DD-r2SCAN predicts that silicon substituting for hafnium next to fluorine substituting for oxygen (SiHf–FO) in HfO2 in Pca2_1 (in its lowest form at each charge) (remark: not checked against measurements) has an algebraically smallest eigenvalue of Pij, the elastic dipole tensor, in the +1 charge state with EF at the valence-band edge (positive if the crystal expands) of -1.1 eV, a middle principal elastic dipole moment at charge +1, Fermi level at VBM (sign convention: positive expands the crystal) of 9.3 eV and a largest principal elastic dipole component, q = +1, Fermi level referenced to and set at the VBM (positive sign for lattice dilation) of 9.6 eV.